First-principles data

Compound  Symmetry  System  Theory  Remark  Result
hexagonal ZnCsAs  P-6m2  cell parameters taken from CsZnP  hybrid DFT (HSE06)  -  theoretical smallest direct gap 1.293 eV
tetragonal Cd3La2Ca  P4/mmm  cell parameters taken from CaLa2Zn3  DFT (PBEsol)  without LO-TO splitting  highest zone-center phonon 194 cm⁻¹
rhombohedral BaNa4Sb2  R-3m  -  PET-MAD-S 1.6 (machine-learned potential)  -  elastic constant C44 15.39 GPa; Poisson's ratio (Hill average) 0.195; longitudinal speed of sound in a polycrystal 3.652 km/s; transverse speed of sound in a polycrystal 2.247 km/s; elastic Debye temperature 233.5 K
tetragonal AlZn3Ni4  I4/mmm  external pressure of 2.5 GPa  HSE03  -  density of states within about 0.2 eV of the Fermi level 0.296 states/eV per atom
tetragonal Al2At3  I4_1/amd  -  HSE03  -  theoretical band gap 0.00 eV
RbK4AuSb2  R-3m  -  DFT-LDA  -  theoretical smallest direct gap 0.959 eV
tetragonal AlZnY2  P4/mmm  -  DFT (r2SCAN)  -  density 4.871 g/cm³; mean distance to the nearest neighbour 3.092 Å; lattice constant a 3.560 Å; lattice constant c 7.270 Å; shortest distance from Zn to another atom 3.080 Å
Sb2OS2  Cmc21  -  BEEF-vdW  -  formation energy -0.60 eV per atom
orthorhombic Al3ScN4  Amm2  external pressure of 20 GPa  DFT (r2SCAN)  -  theoretical smallest direct gap 3.847 eV
orthorhombic CdZn2Se2Te  Cmc2_1  -  hybrid DFT (HSE06)  -  formation energy -0.74 eV per atom
rhombohedral RhLiSe2  R-3m  -  DFT (r2SCAN)  -  density 6.044 g/cm³; mean distance to the nearest neighbour 2.580 Å; lattice constant a 3.727 Å; lattice constant c 18.35 Å; mean distance from the Li site to its 6 nearest neighbours 2.778 Å
tetragonal Ni2PtPd  P4/mmm  -  DFT-LDA  -  magnetic moment 0.37 μB per atom
cubic GaRh2Mg  Fm-3m  -  WC  -  density of states within about 0.2 eV of the Fermi level 0.299 states/eV per atom; mean Fermi velocity 7.590 10⁵ m/s
rhombohedral ZnMgS2  R-3m  -  DFT (r2SCAN)  -  theoretical band gap 2.42 eV
Al4CN2O  I-42m  -  DFT (r2SCAN)  -  formation energy -1.56 eV per atom
tetragonal Zr3Ca4O10  I4/mmm  -  DFT (PBEsol)  without LO-TO splitting  highest zone-center phonon 790 cm⁻¹